Calculated properties

GGA-PBEsol gives orthorhombic MoPt<sub>3</sub> in #59 (-1.6% biaxial strain in the (100) plane) a volume of 15 Å³/atom.